Simulation summary

MgMnS2 [R3m] by r2SCAN and HSE06 → static dielectric constant κ 6.9
AgIn5Te8 [P-42m] by r2SCAN and r2SCAN+rVV10 → static dielectric constant κ 12.5
NdTiO3 [Pnma] by r2SCAN+U and HSE06 → static dielectric constant κ 19.3
Zn2ScAsO6 [C2/c] by DFT (r2SCAN) → static dielectric constant κ 14.7
Sr2Zn2O2SeS [P3m1] by DFT (r2SCAN) → static dielectric constant κ 10.3
Y6MnSi2S14 [P3] by r2SCAN and PBEsol+U → static dielectric constant κ 17.4
Sr4CaAu2O8 [I4/mmm] by DFT (r2SCAN) → static dielectric constant κ 19.2
CsCuUSe3 [Cmcm] by r2SCAN+rVV10 and HSE06 → static dielectric constant κ 10.6